Simulation summary

rev-vdW-DF2 gives Sb2S2Se (R-3m) an effective mass of electrons of 0.16 m0. GLLB-SC predicts that MgPb4SSe4 (I4/m) (+0.5% biaxial strain in the (001) plane) has an effective mass of electrons of 0.24 m0. r²SCAN+D3(BJ) gives C32H22O2 (P2_1/c) an effective mass of electrons of 1.52 m0. r²SCAN+D3(BJ) predicts that Ga6Al2Se5S3 (P3m1) has an effective mass of electrons of 0.67 m0. GGA-PBEsol gives InF3 (R-3c) (-1% biaxial strain in the (0001) plane) an effective mass of electrons of 0.49 m0. rev-vdW-DF2 predicts that POI3 (Pmn21) has an effective mass of electrons of 1.32 m0. GGA-PBEsol gives YScAl2N4 (I-4m2) (remark: doubtful) an effective mass of electrons of 0.35 m0. HSE gives Pb3MgS4 (P4/mmm) (+3% biaxial strain in the (001) plane, other dimensions held) an effective mass of electrons of 0.19 m0. r²SCAN gives SrCaB4C4 (P4/nbm) an effective mass of electrons of 0.73 m0. r²SCAN+D3(BJ) gives LiHg2AlSe4 (I-4) an effective mass of electrons of 0.17 m0. rVV10 gives CuC2N3 (Cmcm) an effective mass of electrons of 0.38 m0. GGA-PBEsol gives C4H7BrINTe2 (Cc) (at 3 GPa) an effective mass of electrons of 1.42 m0. optB88-vdW predicts that Sc2In2GaN5 (R-3m) has an effective mass of electrons of 0.18 m0. LAK gives Li5NI2 (Immm) (remark: doubtful) an effective mass of electrons of 0.35 m0. GGA-PBEsol gives KNbO3 (P4mm) (+1% biaxial strain in the (110) plane) (remark: doubtful) an effective mass of electrons of 0.40 m0. r²SCAN+D3(BJ) predicts that C10H6Ga2F4N4 (C2/m) (remark: doubtful: it relaxed to a cell whose proportions differ from the given one's by over 8%) has an effective mass of electrons of 3.12 m0. r²SCAN gives Li5NBr2 (Immm) an effective mass of electrons of 0.38 m0. r²SCAN predicts that W3CrO12 (Cm) (remark: doubtful) has an effective mass of electrons of 0.93 m0. r²SCAN gives Te2SeSO8 (Cm) (-2.4% uniaxial strain along [100], other dimensions held) an effective mass of electrons of 0.56 m0. LAK gives In2B3N5 (I-4m2) (at 8 GPa) an effective mass of electrons of 0.27 m0. r²SCAN+rVV10 predicts that Sn2AlTaO6 (R-3) has an effective mass of electrons of 1.09 m0. r²SCAN gives Zn6SSe2Te3 (Pmm2) an effective mass of electrons of 0.14 m0. r²SCAN+SOC gives UCdO4 (R-3m) (+3% biaxial strain in the (0001) plane) (remark: doubtful) an effective mass of electrons of 5.38 m0. r²SCAN gives Lu2CCl2 (R-3m) (+1% uniaxial strain along [1-100]) (remark: doubtful) an effective mass of electrons of 0.50 m0. SCAN gives Cs2AgBiBr6 (Fm-3m) (+2.4% biaxial strain in the (001) plane, other dimensions held) an effective mass of electrons of 0.29 m0. GGA-PBEsol predicts that AgBC4PN3 (R3m) (-1.2% uniaxial strain along [11-20]) (remark: doubtful) has an effective mass of electrons of 3.21 m0. rev-vdW-DF2 gives HgCl2 (Cmc2_1) an effective mass of electrons of 0.55 m0. r²SCAN predicts that WO3 (Pbcn) (at 12 GPa) (remark: doubtful: the result may have an error that comes from the set-up or the analysis) has an effective mass of electrons of 0.47 m0. In experiments on WO3 (P21/c) at ambient pressure, the electron mass is 0.9 m_e (298 K, approximate value). vdW-DF predicts that Hf3SiO8 (I-42m) (remark: doubtful) has an effective mass of electrons of 1.62 m0. GGA-PBEsol gives Sc6WO12 (R-3) (-1.2% biaxial strain in the (0001) plane) (remark: doubtful) an effective mass of electrons of 3.51 m0. GGA-PBEsol gives SnPb3STe3 (P3m1) an effective mass of electrons of 0.26 m0. OFR2 gives C12H18Cd2Cl4N6Te2 (P-1) (remark: doubtful) an effective mass of electrons of 5.04 m0.